Relaxed structures from a DFT study of Ge on Al's site at the Al core of the 30° Shockley partial in AlSb (F-43m)

They can include metastable forms and reference structures, such as a clean host or a free molecule. Learned potentials proposed many of the starting structures, and made any amorphous part.

The defect in the perfect supercell (Al287GeSb288, charge -1), relaxed in r2SCAN:
576
Lattice="22.7057 -21.4071 0 22.7057 21.4071 0 0 0 17.4789" pbc="T T T"
Sb 22.704 -18.73 0.001
Al 25.225 -17.838 0.001
Sb 17.655 -15.163 0.001
Sb 25.224 -15.163 0.001
Al 20.178 -14.271 0.001
Al 27.747 -14.27 0
Sb 12.611 -11.596 0.001
Sb 20.178 -11.594 0.001
Sb 27.743 -11.597 0.002
Al 15.133 -10.703 0.001
Al 22.701 -10.703 0.001
Sb 15.134 -8.026 0
Sb 22.7 -8.027 0.002
Al 10.09 -7.134 0.001
Al 17.657 -7.134 0
Al 25.225 -7.138 0.001
Sb 10.09 -4.458 0.001
Sb 17.658 -4.458 0.001
Sb 25.228 -4.462 0
Sb 32.783 -4.507 -0.001
Sb 40.361 -4.462 0.001
Al 5.043 -3.567 0
Al 12.613 -3.564 0.001
Al 20.181 -3.567 0
Al 35.292 -3.591 0.015
Sb 5.044 -0.891 0.001
Sb 12.613 -0.889 0.001
Sb 20.181 -0.891 0
Sb 27.752 -0.897 0
Sb 35.32 -0.907 -0.001
Sb 42.889 -0.891 0
Al -0.002 0 0.001
Al 7.566 0.003 0.001
Al 15.135 0.006 0.001
Al 22.706 0 0
Al 30.277 -0.008 -0.001
Sb 7.566 2.677 0
Sb 15.134 2.681 0
Sb 22.704 2.676 0
Sb 30.273 2.671 0
Sb 37.838 2.675 0.002
Al 10.088 3.574 0
Al 17.658 3.573 0.001
Al 25.228 3.567 0
Al 32.796 3.563 -0.001
Al 40.361 3.568 0.001
Sb 17.656 6.247 0.001
Sb 25.227 6.243 0
Sb 32.795 6.24 0
Al 20.179 7.138 0.001
Al 27.75 7.134 0
Al 35.317 7.135 0
Sb 20.18 9.812 0.003
Sb 27.75 9.811 0
Al 22.702 10.705 0.002
Al 30.272 10.703 0
Sb 15.131 13.354 0.042
Sb 22.708 13.381 0.001
Sb 30.275 13.38 0.001
Al 17.655 14.252 0.03
Al 25.228 14.271 0
Sb 25.227 16.948 0
Al 20.173 17.838 0.004
Al 21.44 -17.84 2.185
Sb 21.44 -15.163 2.186
Sb 29.011 -15.16 2.185
Al 16.394 -14.271 2.186
Al 23.963 -14.271 2.185
Sb 16.394 -11.594 2.186
Sb 23.961 -11.595 2.187
Sb 31.536 -11.588 2.179
Al 11.35 -10.703 2.185
Al 18.917 -10.702 2.186
Al 26.485 -10.703 2.185
Al 34.064 -10.691 2.174
Sb 11.352 -8.027 2.185
Sb 18.917 -8.026 2.186
Sb 26.486 -8.028 2.186
Sb 34.024 -8.019 2.153
Al 13.874 -7.133 2.185
Al 21.44 -7.135 2.186
Al 29.015 -7.143 2.176
Al 36.544 -7.13 2.185
Sb 6.306 -4.459 2.185
Sb 13.874 -4.457 2.185
Sb 21.442 -4.459 2.185
Sb 29.009 -4.465 2.186
Sb 36.583 -4.457 2.189
Al 8.828 -3.565 2.185
Al 16.397 -3.564 2.185
Al 23.967 -3.57 2.184
Al 31.538 -3.585 2.172
Al 39.109 -3.569 2.183
Sb 1.262 -0.891 2.186
Sb 8.829 -0.889 2.185
Sb 16.397 -0.889 2.185
Sb 23.966 -0.893 2.185
Sb 31.537 -0.904 2.183
Sb 39.1 -0.891 2.184
Al 3.783 0.002 2.186
Al 11.352 0.006 2.185
Al 18.92 0.003 2.185
Al 26.491 -0.004 2.184
Al 34.059 -0.007 2.18
Al 41.623 -0.002 2.184
Sb 3.783 2.678 2.186
Sb 11.351 2.681 2.185
Sb 18.919 2.678 2.186
Sb 26.489 2.673 2.185
Sb 34.056 2.672 2.185
Sb 41.623 2.675 2.185
Al 6.306 3.573 2.185
Al 13.873 3.58 2.184
Al 21.443 3.568 2.185
Al 29.013 3.564 2.184
Al 36.577 3.567 2.186
Sb 21.442 6.243 2.186
Sb 29.011 6.241 2.185
Sb 36.577 6.244 2.186
Sb 13.871 6.254 2.179
Al 8.829 7.146 2.183
Al 16.395 7.146 2.185
Al 23.965 7.136 2.185
Al 31.534 7.133 2.185
Sb 16.391 9.821 2.176
Sb 23.966 9.811 2.186
Sb 31.534 9.81 2.185
Al 18.918 10.709 2.188
Al 26.488 10.703 2.186
Sb 18.957 13.38 2.203
Sb 26.492 13.379 2.185
Al 21.465 14.27 2.198
Al 29.013 14.272 2.185
Sb 21.447 16.947 2.186
Al 23.966 17.84 2.186
Sb 22.703 -18.732 4.37
Al 25.225 -17.838 4.37
Sb 17.655 -15.164 4.371
Sb 25.225 -15.162 4.37
Al 20.178 -14.272 4.371
Al 27.749 -14.269 4.37
Sb 12.611 -11.595 4.37
Sb 20.178 -11.595 4.371
Sb 27.749 -11.594 4.37
Al 15.133 -10.702 4.37
Al 22.701 -10.703 4.371
Al 30.276 -10.702 4.365
Sb 15.134 -8.026 4.37
Sb 22.7 -8.027 4.371
Sb 30.269 -8.027 4.37
Al 10.092 -7.133 4.369
Al 17.656 -7.133 4.37
Al 25.225 -7.138 4.369
Al 32.798 -7.144 4.358
Sb 10.091 -4.457 4.37
Sb 17.657 -4.457 4.37
Sb 25.226 -4.461 4.371
Sb 32.792 -4.465 4.368
Sb 40.364 -4.463 4.371
Al 5.046 -3.566 4.371
Al 12.613 -3.564 4.37
Al 20.181 -3.567 4.37
Al 27.751 -3.573 4.369
Al 35.316 -3.573 4.37
Sb 5.046 -0.89 4.371
Sb 12.613 -0.888 4.37
Sb 20.181 -0.891 4.37
Sb 27.751 -0.895 4.37
Sb 35.316 -0.895 4.37
Sb 42.886 -0.894 4.369
Al 7.568 0.004 4.37
Al 15.136 0.006 4.37
Al 22.706 -0.001 4.37
Al 30.277 -0.008 4.367
Al 37.839 -0.003 4.37
Sb 7.568 2.679 4.37
Sb 15.134 2.682 4.369
Sb 22.705 2.675 4.37
Sb 30.273 2.67 4.369
Sb 37.839 2.675 4.371
Al 10.09 3.575 4.37
Al 17.658 3.573 4.37
Al 25.228 3.566 4.37
Al 32.795 3.564 4.369
Al 40.361 3.566 4.37
Sb 10.089 6.249 4.369
Sb 17.657 6.248 4.37
Sb 25.228 6.242 4.37
Sb 32.794 6.242 4.37
Al 12.613 7.145 4.368
Al 20.181 7.136 4.372
Al 27.75 7.133 4.37
Al 35.316 7.136 4.371
Sb 12.609 9.818 4.366
Sb 20.18 9.809 4.371
Sb 27.751 9.81 4.37
Al 15.132 10.709 4.365
Al 22.703 10.702 4.371
Al 30.273 10.703 4.37
Sb 15.131 13.384 4.359
Sb 22.721 13.378 4.38
Sb 30.277 13.379 4.368
Al 17.66 14.266 4.365
Al 25.238 14.271 4.375
Sb 25.23 16.948 4.371
Al 20.18 17.835 4.369
Al 22.702 21.406 4.37
Al 21.44 -17.84 6.555
Sb 21.44 -15.164 6.555
Sb 29.011 -15.16 6.555
Al 16.394 -14.272 6.555
Al 23.964 -14.271 6.555
Sb 16.394 -11.595 6.555
Sb 23.964 -11.595 6.555
Sb 31.534 -11.591 6.555
Al 11.35 -10.702 6.555
Al 18.916 -10.703 6.555
Al 26.489 -10.703 6.555
Sb 11.351 -8.026 6.555
Sb 18.916 -8.027 6.555
Sb 26.485 -8.027 6.555
Sb 34.055 -8.024 6.555
Al 13.873 -7.133 6.555
Al 21.44 -7.135 6.555
Al 29.011 -7.139 6.555
Al 36.584 -7.142 6.555
Sb 6.309 -4.458 6.555
Sb 13.874 -4.457 6.555
Sb 21.441 -4.459 6.555
Sb 29.011 -4.462 6.555
Sb 36.578 -4.463 6.555
Al 8.83 -3.564 6.555
Al 16.396 -3.564 6.555
Al 23.965 -3.569 6.555
Al 31.538 -3.575 6.555
Al 39.101 -3.573 6.555
Sb 1.26 -0.892 6.555
Sb 8.83 -0.889 6.555
Sb 16.396 -0.888 6.555
Sb 23.967 -0.893 6.555
Sb 31.534 -0.897 6.555
Sb 39.101 -0.895 6.555
Al 3.782 0.002 6.555
Al 11.352 0.006 6.555
Al 18.92 0.003 6.555
Al 26.492 -0.003 6.555
Al 34.057 -0.004 6.555
Al 41.623 -0.004 6.555
Sb 3.782 2.677 6.555
Sb 11.351 2.681 6.555
Sb 18.919 2.678 6.555
Sb 26.489 2.673 6.555
Sb 34.055 2.674 6.555
Sb 41.623 2.674 6.555
Al 6.305 3.572 6.555
Al 13.874 3.576 6.555
Al 21.444 3.567 6.555
Al 29.013 3.563 6.555
Al 36.578 3.566 6.555
Sb 13.873 6.25 6.555
Sb 21.444 6.241 6.555
Sb 29.011 6.24 6.555
Sb 36.577 6.243 6.555
Al 8.83 7.142 6.555
Al 16.395 7.143 6.555
Al 23.967 7.133 6.555
Al 31.533 7.134 6.555
Sb 16.394 9.819 6.555
Sb 23.967 9.809 6.555
Sb 31.534 9.811 6.555
Al 11.354 10.708 6.555
Al 18.918 10.704 6.555
Al 26.49 10.702 6.555
Sb 18.917 13.38 6.555
Sb 26.503 13.378 6.555
Al 21.441 14.269 6.555
Al 29.021 14.272 6.555
Sb 21.444 16.946 6.555
Al 23.965 17.838 6.555
Sb 22.703 -18.732 8.74
Al 25.225 -17.838 8.74
Sb 17.655 -15.164 8.74
Sb 25.225 -15.162 8.74
Al 20.178 -14.272 8.74
Al 27.749 -14.269 8.741
Sb 12.611 -11.595 8.74
Sb 20.178 -11.595 8.739
Sb 27.749 -11.594 8.741
Al 15.133 -10.702 8.74
Al 22.701 -10.704 8.739
Al 30.276 -10.702 8.745
Sb 15.134 -8.026 8.74
Sb 22.7 -8.027 8.739
Sb 30.269 -8.027 8.741
Al 10.092 -7.133 8.741
Al 17.656 -7.134 8.74
Al 25.225 -7.138 8.741
Sb 10.091 -4.457 8.741
Sb 17.657 -4.457 8.74
Sb 25.225 -4.461 8.74
Sb 32.793 -4.465 8.743
Sb 40.364 -4.463 8.739
Al 5.045 -3.566 8.74
Al 12.613 -3.564 8.74
Al 20.181 -3.567 8.74
Al 27.751 -3.573 8.741
Al 35.316 -3.573 8.74
Sb 5.046 -0.89 8.74
Sb 12.613 -0.888 8.74
Sb 20.181 -0.891 8.74
Sb 27.751 -0.895 8.741
Sb 35.316 -0.895 8.74
Sb 42.885 -0.894 8.741
Al 7.568 0.004 8.74
Al 15.135 0.006 8.741
Al 22.706 -0.001 8.74
Al 30.277 -0.008 8.744
Al 37.839 -0.004 8.741
Sb 7.568 2.679 8.74
Sb 15.134 2.682 8.741
Sb 22.705 2.674 8.74
Sb 30.273 2.67 8.741
Sb 37.839 2.674 8.74
Al 10.09 3.575 8.741
Al 17.658 3.573 8.74
Al 25.228 3.566 8.741
Al 32.795 3.564 8.741
Al 40.361 3.566 8.74
Sb 10.089 6.249 8.742
Sb 17.657 6.248 8.74
Sb 25.228 6.242 8.741
Sb 32.794 6.242 8.74
Al 12.613 7.145 8.742
Al 20.181 7.135 8.738
Al 27.75 7.133 8.74
Al 35.316 7.136 8.74
Sb 12.609 9.818 8.744
Sb 20.18 9.809 8.739
Sb 27.751 9.81 8.74
Al 15.132 10.709 8.744
Al 22.703 10.702 8.739
Al 30.273 10.703 8.74
Sb 22.721 13.378 8.73
Sb 30.277 13.379 8.742
Al 17.66 14.266 8.745
Al 25.238 14.271 8.735
Sb 25.23 16.948 8.74
Al 20.18 17.835 8.741
Al 22.702 21.406 8.74
Al 32.798 -7.144 8.753
Sb 15.131 13.384 8.751
Al 21.44 -17.84 10.925
Sb 21.44 -15.163 10.925
Sb 29.011 -15.16 10.925
Al 16.394 -14.271 10.924
Al 23.963 -14.271 10.925
Sb 16.394 -11.595 10.924
Sb 23.961 -11.595 10.924
Sb 31.536 -11.588 10.931
Al 11.35 -10.703 10.925
Al 18.917 -10.702 10.924
Al 26.485 -10.703 10.925
Al 34.064 -10.692 10.937
Sb 11.352 -8.027 10.926
Sb 18.917 -8.026 10.924
Sb 26.486 -8.028 10.924
Al 13.874 -7.133 10.925
Al 21.44 -7.135 10.925
Al 29.015 -7.143 10.934
Al 36.544 -7.13 10.926
Sb 6.306 -4.459 10.925
Sb 13.874 -4.457 10.925
Sb 21.442 -4.459 10.925
Sb 29.009 -4.465 10.924
Sb 36.583 -4.457 10.921
Al 8.828 -3.565 10.925
Al 16.397 -3.564 10.925
Al 23.967 -3.57 10.926
Al 31.538 -3.586 10.938
Al 39.109 -3.569 10.928
Sb 1.262 -0.891 10.924
Sb 8.829 -0.889 10.925
Sb 16.397 -0.889 10.925
Sb 23.966 -0.893 10.925
Sb 31.537 -0.904 10.928
Sb 39.1 -0.891 10.926
Al 3.783 0.002 10.924
Al 11.352 0.006 10.925
Al 18.92 0.003 10.925
Al 26.491 -0.004 10.926
Al 34.059 -0.007 10.93
Al 41.623 -0.002 10.927
Sb 3.783 2.678 10.925
Sb 11.351 2.681 10.926
Sb 18.919 2.678 10.924
Sb 26.489 2.673 10.926
Sb 34.056 2.672 10.925
Sb 41.623 2.675 10.925
Al 6.306 3.573 10.925
Al 13.873 3.58 10.926
Al 21.443 3.568 10.925
Al 29.013 3.564 10.926
Al 36.577 3.567 10.925
Sb 21.442 6.243 10.925
Sb 29.011 6.241 10.925
Sb 36.577 6.244 10.924
Sb 13.871 6.254 10.931
Al 8.829 7.146 10.928
Al 16.395 7.146 10.925
Al 23.965 7.136 10.925
Al 31.534 7.133 10.926
Sb 16.391 9.821 10.934
Sb 23.966 9.811 10.925
Sb 31.534 9.81 10.926
Al 18.918 10.709 10.922
Al 26.488 10.703 10.925
Sb 18.957 13.38 10.906
Sb 26.492 13.379 10.925
Al 21.465 14.27 10.912
Al 29.013 14.272 10.925
Sb 21.447 16.947 10.925
Al 23.966 17.84 10.924
Sb 34.025 -8.019 10.957
Sb 22.704 -18.731 13.11
Al 25.225 -17.838 13.11
Sb 17.655 -15.163 13.109
Sb 25.224 -15.163 13.109
Al 20.178 -14.271 13.109
Al 27.747 -14.27 13.111
Sb 12.611 -11.596 13.11
Sb 20.178 -11.594 13.109
Sb 27.743 -11.597 13.108
Al 15.133 -10.703 13.11
Al 22.701 -10.703 13.109
Al 30.266 -10.699 13.119
Sb 15.134 -8.027 13.11
Sb 22.7 -8.027 13.109
Sb 30.276 -8.028 13.113
Al 10.09 -7.134 13.11
Al 17.657 -7.134 13.11
Al 25.225 -7.138 13.109
Sb 10.09 -4.458 13.11
Sb 17.658 -4.458 13.11
Sb 25.228 -4.462 13.11
Sb 32.783 -4.508 13.111
Sb 40.361 -4.463 13.11
Al 5.043 -3.567 13.11
Al 12.612 -3.564 13.11
Al 20.181 -3.567 13.11
Al 27.755 -3.575 13.113
Al 35.292 -3.592 13.096
Sb 5.044 -0.891 13.11
Sb 12.613 -0.889 13.11
Sb 20.181 -0.891 13.11
Sb 27.752 -0.897 13.11
Sb 35.32 -0.907 13.112
Sb 42.889 -0.891 13.11
Al -0.002 0 13.109
Al 7.566 0.003 13.11
Al 15.135 0.006 13.11
Al 22.706 0 13.11
Al 30.277 -0.008 13.111
Al 37.841 -0.003 13.116
Sb 7.566 2.677 13.11
Sb 15.134 2.68 13.11
Sb 22.704 2.676 13.11
Sb 30.273 2.671 13.11
Sb 37.837 2.675 13.108
Al 10.088 3.574 13.11
Al 17.657 3.572 13.109
Al 25.228 3.567 13.11
Al 32.796 3.563 13.111
Al 40.361 3.568 13.11
Sb 10.086 6.246 13.112
Sb 17.657 6.246 13.109
Sb 25.227 6.243 13.11
Sb 32.795 6.24 13.11
Al 20.179 7.138 13.109
Al 27.75 7.134 13.11
Al 35.317 7.135 13.11
Al 12.604 7.157 13.114
Sb 12.58 9.825 13.142
Sb 20.18 9.812 13.107
Sb 27.75 9.811 13.11
Al 15.108 10.688 13.126
Al 22.702 10.705 13.109
Al 30.272 10.703 13.11
Sb 15.132 13.354 13.068
Sb 22.708 13.381 13.11
Sb 30.275 13.38 13.11
Al 17.656 14.251 13.079
Al 25.228 14.271 13.11
Sb 25.227 16.948 13.111
Al 20.173 17.837 13.107
Al 32.829 -7.205 13.238
Al 21.447 -17.83 15.295
Sb 21.443 -15.156 15.295
Sb 29.009 -15.163 15.294
Al 16.394 -14.272 15.295
Al 23.966 -14.267 15.295
Sb 16.394 -11.595 15.295
Sb 23.962 -11.593 15.295
Sb 31.534 -11.591 15.294
Al 11.35 -10.703 15.295
Al 18.917 -10.703 15.295
Al 26.486 -10.703 15.294
Al 34.014 -10.559 15.294
Sb 11.351 -8.027 15.295
Sb 18.918 -8.027 15.294
Sb 26.482 -8.027 15.294
Sb 34.318 -7.936 15.295
Al 13.873 -7.133 15.295
Al 21.441 -7.136 15.294
Al 29.011 -7.149 15.295
Ge 38.186 -6.568 15.295
Sb 6.306 -4.459 15.295
Sb 13.874 -4.457 15.295
Sb 21.442 -4.459 15.294
Sb 29.018 -4.468 15.294
Sb 36.552 -4.42 15.295
Al 8.828 -3.565 15.295
Al 16.397 -3.564 15.294
Al 23.967 -3.57 15.294
Al 31.55 -3.582 15.295
Al 39.083 -3.542 15.295
Sb 1.259 -0.894 15.295
Sb 8.829 -0.89 15.295
Sb 16.396 -0.889 15.294
Sb 23.967 -0.893 15.294
Sb 31.535 -0.902 15.295
Sb 39.127 -0.862 15.295
Al 3.78 0 15.295
Al 11.351 0.005 15.294
Al 18.92 0.003 15.294
Al 26.492 -0.004 15.294
Al 34.058 -0.012 15.295
Al 41.638 0.02 15.295
Sb 3.781 2.675 15.295
Sb 11.351 2.68 15.294
Sb 18.919 2.678 15.294
Sb 26.489 2.673 15.294
Sb 34.058 2.668 15.295
Sb 41.633 2.692 15.295
Al 6.303 3.571 15.295
Al 13.873 3.577 15.294
Al 21.442 3.57 15.294
Al 29.013 3.564 15.295
Al 36.578 3.565 15.295
Sb 21.442 6.245 15.294
Sb 29.011 6.241 15.295
Sb 36.578 6.243 15.295
Sb 13.868 6.25 15.294
Al 8.824 7.149 15.294
Al 16.393 7.139 15.294
Al 23.964 7.137 15.295
Al 31.534 7.134 15.295
Sb 16.402 9.811 15.294
Sb 23.964 9.812 15.295
Sb 31.534 9.81 15.295
Al 18.925 10.71 15.294
Al 26.487 10.703 15.295
Sb 18.916 13.379 15.294
Sb 26.492 13.379 15.295
Al 21.436 14.266 15.295
Al 29.013 14.272 15.295
Sb 21.436 16.945 15.295
Al 23.958 17.836 15.295
Al 32.829 -7.205 17.351
Sb 12.579 9.825 17.446
Al 30.266 -10.699 17.47
Sb 30.275 -8.028 17.477
Al 27.755 -3.575 17.476
Al 37.841 -0.003 17.474
Sb 10.086 6.246 17.477
Al 12.604 7.157 17.475
Al 15.107 10.688 17.463
